First-principles data

crystal, space group, system, theory, remark, result
Sc4IrZnGa2, R-3m, "(10-11) slab, terminated by Sc over Ga, Sc and Ir", DFT-r2SCAN, -, work function 3.34 eV
Mg2ZnSeS2, Cmc21, "Mg on Zn's site, in the growth that favours it most", r²SCAN with HSE06 band edges, -, formation energy with Fermi level in mid gap -0.09 eV
HfTiN, Cmmm, -, DFT-r2SCAN, -, states at Fermi level with spin-orbit coupling 0.42 per eV per atom; cohesive energy with spin-orbit coupling 6.55 eV/atom
zinc-blende Si0.5Ge0.5, -, "H-Sn pair (H_i–Sn_Ge), alloy with ordered site occupancy", DFT-HSE06, Sn_Ge–H_i(+1) can rearrange into a lower defect, metastable transition level above valence band (+1/0) 0.53 eV; metastable transition level below conduction band (+1/0) 0.56 eV
MgCN2, R-3m, Si atom occupying a N lattice site (Si_N), r²SCAN with HSE06 band edges, further charges may be stable, zero phonon line (electron capture at charge 0) 1.72 eV; relaxation energy (electron capture at charge 0) 0.74 eV; mean phonon energy (electron capture at charge 0) 96 meV; lower bound on the Huang Rhys factor (electron capture at charge 0) 7.7; classical barrier to nonradiative capture (electron capture at charge 0) 0.32 eV; emission peak if radiative (electron capture at charge 0) 0.98 eV
Bi0.875Y0.125VO4, I41/amd, random substitutional alloy, DFT-r2SCAN, -, volume 14.2 Å³/atom
Ba5V5O14, P-3m1, "(01-11) slab, terminated by Ba over Ba and O, from the bulk band edges", DFT-r2SCAN, -, ionization energy 1.89 eV
YFeSi2, P21/m, "(0 0 1) slab, terminated by Si over Y", DFT-r2SCAN, -, outer atoms move out from slab middle (Si) -0.13 Å
banalsite (Na2BaAl4Si4O16), Iba2, "(1 0 0) slab, terminated by O (out of AlO3) over Si, AlO2 (out of AlO3) and 2 O", DFT-r2SCAN, -, outer atoms move out from slab middle (O) -0.56 Å
V2Te3, C2/m, -, r²SCAN+rVV10, -, nearest neighbours (V–Te) 2.69 Å; nearest neighbours (V–V) 2.69 Å
monoclinic HfO2, P21/c, F interstitial (F_i), DFT-HSE06, the host may rearrange around F_i(0); F_i can rearrange into a lower defect, net spin moment (charge 0) 1 μB
AgCuInGaTe4, I-4, "(1 0 1) slab, terminated by Te over In, from the bulk band edges", DFT-HSE06, -, electron affinity 4.18 eV